First-principles data

According to r²SCAN, the Σ7 (321)[-111] symmetric tilt grain boundary in rock-salt TaC has a nearest-neighbor C-C distance (shortest) of 1.41 Å, a minimum C-Ta internuclear distance of 2.07 Å and a nearest-neighbor Ta-Ta distance (shortest) of 2.81 Å.